compound; symmetry; system; method; result
rhombohedral AgCrSeTe; R3m; -1.5% biaxial strain in the (0001) plane; DFT (PBEsol); "density of states within about 0.2 eV of the Fermi level 0.442 states/eV per atom; mean Fermi velocity 3.800 10⁵ m/s; spin polarisation near the Fermi level 94.50 %; largest spin moment on one atom 2.896 μB; energy relative to the unstrained cell 2.547 meV/atom; mean in-plane stress, positive in tension -0.879 GPa"
tetragonal Cs4TiSnCl12; P4/mmm; at 0.5 GPa; DFT (PBEsol); change in volume -3.686 %
hexagonal InAlO3; P6_3/mmc; -1% biaxial strain in the (10-10) plane; PET-OMAD-S (machine-learned potential); volume 10.8 Å³ per atom
monoclinic Ga2Al2GeO8; Cm; +0.8% biaxial strain in the (001) plane; DFT (PBE); volume 10.9 Å³ per atom